DFT results

compound  system  theory  remark  oxygen-17 quadrupolar coupling C_Q [MHz]  electric field gradient asymmetry parameter
low-density amorphous InGaZnO4 (5.24 g/cm³)  O atom (bonded to 3 In and 1 Ga; to 3 In without the defect; 3.58 Å from the defect) at an O vacancy (charge 0; the missing O was bonded to 2 In and 1 Zn; nearest metals In at 1.6 Å, In at 1.7 Å, Zn at 2.2 Å, Ga at 3.2 Å and Zn at 3.3 Å)  r2SCAN meta-GGA  such values missed their lab check; a learned potential made the glass  1.96  0.30